Computed values

zinc blende GaP (space group F-43m), S–S complex (SP–SP) | DFT-HSE06 | net magnetic moment of the defect with charge +2: 0 Bohr magnetons
PdMgLaGe2 (001) surface (space group I-4m2), a half-occupied layer of La termination above Ge | DFT-r2SCAN | shift of the outer La atoms toward the vacuum, relative to the slab midplane: -0.36 angstrom
BaMoO6Se (space group P21/c), electron self-trapping | DFT-r2SCAN | E_ST: 0.66 eV | E_c − E_t: 1.58 eV | lattice deformation energy: 0.92 eV | activation energy for hopping: 0.30 eV
Ru3TiBa4O12 (01-12) surface (space group R-3m), BaO termination above BaO2 | DFT-r2SCAN | surface energy: 1.00 J/m2
InCu4Mg (100) surface (space group F-43m), a half-occupied layer of Mg termination above 2 Cu | DFT-r2SCAN | shift of the outer Mg atoms toward the vacuum, relative to the slab midplane: -0.34 angstrom
GaAgTeSe (11-1) surface (space group Cc), Se termination above Ga and, on the other side, Ag termination above Se | r²SCAN+rVV10 | mean surface energy γ: 0.46 J/m2 | isotropic part of the mean tensile surface stress: -0.2 N/m
Ca4RuO6 (space group R-3c), (10-11) surface, ending in O over 2 Ca, from the bulk band edges | DFT-r2SCAN | ionization energy: 2.50 eV
Tl3VSe4 (space group I-43m), interstitial H | r²SCAN+rVV10 with HSE06 band edges | unpaired-spin count for q = +1: 0.00 | unpaired-spin count for q = 0: 1 | unpaired-spin count for q = -1: 0.00
CoTaP (space group Pnma) | DFT-r2SCAN | net magnetic moment μ: 0.25 μ_B/atom
Mg6GeO8 (space group Fm-3m), Al incorporated on the Mg sublattice (AlMg), in the growth that favours it most | r²SCAN with HSE06 band edges (remark: further charges may be stable) | E_form (E_F at midgap): 0.35 eV
CrScN2 (11-26) surface (space group R-3m), N termination above ScCr, from the bulk band edges | DFT-r2SCAN | electron affinity χ: 2.84 eV
CdCu2GeSe2S2 (001) surface (space group C2), a half-occupied layer of Cd termination above Se | DFT-r2SCAN | mean surface energy γ: 0.53 J/m2 | isotropic part of the mean tensile surface stress: 0.0 N/m